Simulation summary

When Ca3Sn2PbHg3O6Cl6 [Cm, no. 8] is calculated with r2SCAN, the hole eff. mass (directional harmonic avg.) is 1.256 m₀ and the ΔE_mix vs. Cm CaPbHgO2Cl2 and Cm CaSnHgO2Cl2 is -4.373 meV atom⁻¹.
We ran LDA+U on an ultrathin sheet of NiV2F12 [P-1, no. 2] (2 layers) (remark: doubtful) and found that its hole eff. mass (directional harmonic avg.) is 4.934 m₀.
We ran r2SCAN+D3(BJ) on Pb2TiRuO6 [Pm, no. 6] (remark: doubtful: the gap is so narrow that the bands may be inverted) and found that its hole eff. mass (directional harmonic avg.) is 1.985 m₀.
When hafnium disulfide [R-3m, no. 166] is calculated with LDA, the hole eff. mass (directional harmonic avg.) is 0.643 m₀.
When CsThS2F [P21/m] is calculated with SOGGA (remark: doubtful), the hole eff. mass (directional harmonic avg.) is 1.425 m₀.
When KAg2VO4 [I-42m, no. 121] is calculated with LDA, the hole eff. mass (directional harmonic avg.) is 1.144 m₀.
When an ultrathin sheet of scandium oxychloride [Pmmn, no. 59] (2 layers) is calculated with SG4 (remark: doubtful), the hole eff. mass (directional harmonic avg.) is 0.755 m₀.
We ran MVS on SiSe [Cmc21] and found that its hole eff. mass (directional harmonic avg.) is 1.079 m₀.
We ran r2SCAN on silver thioarsenite [R3c, no. 161] and found that its hole eff. mass (directional harmonic avg.) is 0.549 m₀.
We ran mTASK on Cs4N6BrCl [Cmmm, no. 65] (remark: doubtful) and found that its hole eff. mass (directional harmonic avg.) is 3.985 m₀.
When an ultrathin sheet of Mo2S3Te [C2/m, no. 12] (1 layer) is calculated with rVV10, the hole eff. mass (directional harmonic avg.) is 4.156 m₀.
We ran PBEsol+D3 on CsLiPbSe2 [C2/m, no. 12] and found that its hole eff. mass (directional harmonic avg.) is 1.525 m₀.
We ran OFR2 on CaLaAgSe3 [P21/m, no. 11] and found that its hole eff. mass (directional harmonic avg.) is 0.928 m₀.
When MgHgZn2Se4 [Cm, no. 8] is calculated with r2SCAN+D4, the hole eff. mass (directional harmonic avg.) is 0.401 m₀.
We ran PBEsol on Rb4KF5 [I4/m] (remark: doubtful) and found that its hole eff. mass (directional harmonic avg.) is 2.659 m₀.
We ran HSE03 on Sb2SSe2 [R3m, no. 160] (remark: doubtful) and found that its hole eff. mass (directional harmonic avg.) is 1.437 m₀.
When Sr2Bi2Cu2S4TeSe [Amm2, no. 38] is calculated with PBEsol, the hole eff. mass (directional harmonic avg.) is 0.611 m₀.
We ran r2SCAN+D3(BJ) on AsSeCl [C2/m] and found that its hole eff. mass (directional harmonic avg.) is 0.774 m₀.
When Ca4H3F5 [Pm, no. 6] is calculated with SCAN, the hole eff. mass (directional harmonic avg.) is 3.283 m₀.
We ran r2SCAN on MgCd3SSe3 [Cm, no. 8] and found that its hole eff. mass (directional harmonic avg.) is 0.387 m₀.
When CuAgZnBr4 [P222, no. 16] is calculated with HLE17, the hole eff. mass (directional harmonic avg.) is 1.630 m₀.
When Ti3Pt2NiSi3 [P3m1, no. 156] is calculated with r2SCAN+rVV10, the hole eff. mass (directional harmonic avg.) is 1.996 m₀.
When ScIn3GaN5 [R3m, no. 160] is calculated with PBEsol, the hole eff. mass (directional harmonic avg.) is 0.530 m₀, the modulus of rigidity (Hill average) is 53.78 GPa, the E_VRH is 143.6 GPa, the C11 is 236.0 GPa and the C12 is 105.7 GPa.
When AuAlSe2 [I-42d, no. 122] is calculated with SCAN, the hole eff. mass (directional harmonic avg.) is 0.212 m₀.
When Hf5Zr3N8O4 [Imm2, no. 44] is calculated with PBEsol (remark: doubtful: it relaxed to a cell whose proportions differ from the given one's by over 8%), the hole eff. mass (directional harmonic avg.) is 0.558 m₀, the modulus of rigidity (Hill average) is 41.46 GPa, the E_VRH is 114.6 GPa, the ω_max(Γ) of the simulation cell is 854.9 cm⁻¹, the ΔE_mix vs. I4/mmm Hf2N2O and I4/mmm Zr2N2O is 0.586 meV atom⁻¹ and the Poisson's ratio (Voigt–Reuss–Hill average) is 0.382.
When Al3GaTeSeS2 [Cm, no. 8] is calculated with r2SCAN+D3(BJ) (remark: doubtful), the hole eff. mass (directional harmonic avg.) is 0.305 m₀.
We ran r2SCAN+D3(BJ)-ATM on Pd3V2S8 [P-3m1, no. 164] and found that its hole eff. mass (directional harmonic avg.) is 1.134 m₀.
We ran r2SCAN+rVV10 on 2H-SnS2 [P-3m1] and found that its hole eff. mass (directional harmonic avg.) is 1.123 m₀.
When MgZn7SeTe7 [Pmm2, no. 25] is calculated with PBEsol, the hole eff. mass (directional harmonic avg.) is 0.205 m₀, the modulus of rigidity (Hill average) is 22.40 GPa, the E_VRH is 58.43 GPa, the ω_max(Γ) of the simulation cell is 279.3 cm⁻¹, the ΔE_mix vs. Pmm2 Mg8SeTe7 and Pmm2 Zn8SeTe7 is -7.344 meV atom⁻¹ and the Poisson's ratio (Voigt–Reuss–Hill average) is 0.304.
When Rb5Cl4I [C2/m, no. 12] is calculated with mTASK (remark: doubtful), the hole eff. mass (directional harmonic avg.) is 2.763 m₀.
We ran LDA+U on CuAlF6 [R-3, no. 148] (remark: doubtful) and found that its hole eff. mass (directional harmonic avg.) is 6.006 m₀.
We ran LDA on CaYO2Cl [C2/m, no. 12] (remark: doubtful) and found that its hole eff. mass (directional harmonic avg.) is 1.583 m₀.